With r2SCAN, we obtain for interstitial oxygen in amorphous indium gallium zinc oxide (In:Ga:Zn = 2:1:3) (charge -2, as an oxide ion, with O bonded to Zn at 1.90 Å, Ga at 1.91 Å, Zn at 1.95 Å, Zn at 2.09 Å) (remark: a learned potential made the glass) a highest harmonic wavenumber of the defect's atoms, with the host held of 561 cm-1 and a Bader charge of that O of -1.31 e.
Calculations on a pair made of a C atom occupying a Si lattice site and a Ti atom occupying a Si lattice site in β-silicon nitride (charge -1, spin 1/2, about Cs symmetry, nucleus: Si with 4 N at 1.68 to 1.76 Å, 3.01 Å from the atom with the most spin, mean of 2 alike) with HSE06 (remark: the isotropic part lacks core polarization) yield an isotropic ²⁹Si hyperfine coupling a of -8.94 MHz and an axial ²⁹Si hyperfine coupling b (A∥ = a + 2b) of 0.42 MHz.
With r2SCAN+rVV10//rev-vdW-DF2, we obtain for the reaction Ni(CH2CHCH2)(Cp)* → Ni(CH2CHCH)(Cp)* + H* on Si-terminated NiSi2(111) precovered with 5.2 I per nm² (1.15 nm² cell) (remark: the same calculation in rev-vdW-DF2 missed its lab check on clean surfaces' barriers; the barrier may be too high, as the path starts above the reactants' lowest state; the barrier may be too low, as DFT didn't follow the whole path; it binds differently on the clean surface) an energy of the transition state less that on the clean surface, both relative to the gas of 0.23 eV.
Calculations on cubic copper (Fm-3m) (under uniaxial strain perpendicular to (111), in-plane lattice parameters fixed) with RPBE (remark: past the first instability in r2SCAN) yield a true tensile stress (at 15% tensile strain) of 17.6 GPa.